Compound  Space group  System  Theory  Result
HfGeSe  P4/nmm  Br substituting for Se, 1 in 16  HSE  calculated gap between filled and empty levels 0.000 eV
SnSbSe3  R-3  -  EV93  median energy of the optical transitions 3.127 eV
MgAl2Se4  -  sheet  mBEEF  electron affinity 3.37 eV
Ca2Zn4AlGe3  P-4m2  neutral Ge-on-Al antisite, 40-atom cell  r²SCAN  density of states within about 0.4 eV of the Fermi level 0.170 states/eV per atom